Computed values

PbTiO3 [P21/m], neutral O vacancy (2-fold site), 30-atom cell by HSE06 => maximum displacement of a host atom from its unrelaxed position 0.327 Å
KNaMoO₂F₄ [P4/nmm, tetragonal], (100)-oriented surface, 12.0 Å thick film by HSE06 (remark: doubtful: the cells may differ in a second way, such as a distortion that only some of them made, so their differences needn't come from the stated change) => calculated minimum direct band gap 4.624 eV
NiAuSnBi [P3m1, trigonal] by PBEsol => calculated bandgap 0.0 eV
KAs [P212121], neutral K vacancy (5-fold site), 32-atom cell by r2SCAN => average outward relaxation of the first-neighbor shell around the defect 0.024 Å, maximum displacement of a host atom from its unrelaxed position 0.328 Å